At the r²SCAN level, TcO(SO4)·H2O (C2/m) shows an enthalpy of formation of -1.26 eV atom⁻¹.